r2SCAN gives an O atom (bonded to 2 Ga and 2 Zn at 1.93 to 2.15 Å) in a-InGaZnO (In:Ga:Zn = 1:4:1) (defect-free, quenched sample 5) (remark: such values missed their lab check; a learned potential made the glass) an oxygen-17 quadrupolar coupling C_Q of -2.01 MHz and an EFG tensor asymmetry of 0.32. HSE06 on r²SCAN geometries gives an O atom (bonded to 3 In and 1 Zn; 2.71 Å from the defect) at an O vacancy (charge +2; the missing O was bonded to 2 In and 2 Zn; nearest metals Zn at 1.8 Å, In at 2.6 Å, Zn at 2.6 Å, In at 2.7 Å and In at 3.4 Å) in amorphous In-Ga-Zn oxide (In:Ga:Zn = 2:1:3) (remark: such values missed their lab check; a learned potential made the glass; includes a lasting rearrangement of the glass) an oxygen-17 quadrupolar coupling C_Q of 1.76 MHz. HSE06 on r²SCAN geometries gives an O atom (neighbours Ga at 1.87 Å (which has 5 O), In at 2.22 Å (6 O), In at 2.24 Å (5 O), In at 2.28 Å (5 O); 2.54 Å from the defect) at interstitial H (charge -1; as H on metal; nearest metals In at 1.8 Å, Ga at 2.4 Å, Ga at 2.9 Å, In at 2.9 Å and Zn at 3.0 Å) in a-InGaZnO (In:Ga:Zn = 3:2:1) (remark: such values missed their lab check; a learned potential made the glass; usually not the lowest form at this charge) an oxygen-17 quadrupolar coupling C_Q of 1.59 MHz and an EFG tensor asymmetry of 0.53. LAK on r²SCAN geometries gives an O atom (bonded to 1 In, 1 Ga and 2 Zn; 2.57 Å from the defect) at an O vacancy holding two H (charge +2; as one H on metal and a hydroxyl; the missing O was bonded to 2 In and 1 Ga; nearest metals Ga at 1.7 Å, In at 2.3 Å, In at 2.9 Å, In at 3.3 Å and Zn at 3.4 Å) in amorphous In-Ga-Zn oxide (In:Ga:Zn = 3:1:1) (remark: such values missed their lab check; a learned potential made the glass; includes a lasting rearrangement of the glass; the sign means little, as η is near 1) an oxygen-17 quadrupolar coupling C_Q of -2.45 MHz.